## monoclinic CuP$_2$MoSe$_6$ in C2/m
r²SCAN+rVV10 results
near-Fermi-level density of states (DOS, window half-width ≈ 0.4 eV): 0.402 states/eV per atom
spin polarisation of the electronic states near the Fermi level: -12.15 %
largest single-site spin moment (m$_{max}$): 0.399 Bohr magnetons
energy difference ΔE with respect to the C2 ordered configuration: 55.03 meV per atom

## monoclinic ZrTa$_5$B$_6$ in C2/m, biaxially strained by +1% in the (001) plane
DFT (r2SCAN) results
near-Fermi-level density of states (DOS, window half-width ≈ 0.4 eV): 0.191 states/eV per atom
strain-induced change in total energy: 3.813 meV per atom
mean in-plane normal stress in the tension-positive convention: 4.858 GPa

## tetragonal MnRhCoAl in P$\bar{4}$2m
DFT-PBEsol results
near-Fermi-level density of states (DOS, window half-width ≈ 0.4 eV): 0.570 states/eV per atom
spin polarisation of the electronic states near the Fermi level: 67.65 %
Voigt–Reuss–Hill shear modulus: 102.1 GPa
VRH Young's modulus: 263.4 GPa
highest phonon frequency at q = 0 for the cell used in the calculation: 378.2 1/cm
largest single-site spin moment (m$_{max}$): 3.096 Bohr magnetons

## trigonal VSn$_4$S$_6$Se$_4$ in P3m1
hybrid DFT (HSE06) results
near-Fermi-level density of states (DOS, window half-width ≈ 0.4 eV): 0.142 states/eV per atom
spin polarisation of the electronic states near the Fermi level: 49.46 %
largest single-site spin moment (m$_{max}$): 1.846 Bohr magnetons

## monoclinic Mg$_4$Zr$_4$CuPd$_7$ in Cm
DFT-PBEsol results
near-Fermi-level density of states (DOS, window half-width ≈ 0.4 eV): 0.645 states/eV per atom

## La3Au3Al4Ga2 in Cm, +3.6% shear strain between [001] and [010]
DFT-PBEsol results
near-Fermi-level density of states (DOS, window half-width ≈ 0.4 eV): 0.519 states/eV per atom
strain-induced change in total energy: 2.482 meV per atom
shearing stress (τ): 1.004 GPa

## trigonal Ta$_3$Mn$_8$Mg in P3m1, cell parameters taken from Ta$_3$Mn$_8$Zn
DFT (r2SCAN) results
near-Fermi-level density of states (DOS, window half-width ≈ 0.4 eV): 0.859 states/eV per atom
spin polarisation of the electronic states near the Fermi level: 22.46 %
largest single-site spin moment (m$_{max}$): 1.896 Bohr magnetons

## cubic WAs$_2$ (tungsten diarsenide) in Pa$\bar{3}$
DFT (r2SCAN) results
near-Fermi-level density of states (DOS, window half-width ≈ 0.4 eV): 1.254 states/eV per atom
energy relative to the C2/m phase: 641.6 meV per atom

## tetragonal Mn$_2$CoNi$_9$ in P4/mmm
DFT-PBEsol results
near-Fermi-level density of states (DOS, window half-width ≈ 0.4 eV): 1.146 states/eV per atom
spin polarisation of the electronic states near the Fermi level: -28.27 %
largest single-site spin moment (m$_{max}$): 3.210 Bohr magnetons

## orthorhombic NiAu$_8$In$_5$ in Amm2
WC results
near-Fermi-level density of states (DOS, window half-width ≈ 0.4 eV): 0.346 states/eV per atom

## triclinic Zr$_3$GeP in P$\bar{1}$
hybrid DFT (HSE06) results
near-Fermi-level density of states (DOS, window half-width ≈ 0.4 eV): 0.443 states/eV per atom

## orthorhombic Fr$_9$Bi$_2$Sb in Immm, (010) biaxial strain, ε$_∥$ = -2.25%, ε$_⊥$ = 0
DFT-PBEsol results
near-Fermi-level density of states (DOS, window half-width ≈ 0.4 eV): 0.482 states/eV per atom
strain-induced change in total energy: 3.924 meV per atom
mean in-plane normal stress in the tension-positive convention: -0.581 GPa